First-principles data

Pb<sub>2</sub>SnS<sub>3</sub> (Immm) by r²SCAN → energy of formation -0.6 eV per atom
TiMnTe4 (P-3m1) by r2SCAN+rVV10 → energy of formation -0.6 eV per atom
MgZnCuInS<sub>4</sub> (I-4) by r²SCAN → energy of formation -1.0 eV per atom
Cu2SiS3 (Cmc21) by rVV10 (remark: doubtful: it includes the strain energy of another functional's geometry) → energy of formation -0.5 eV per atom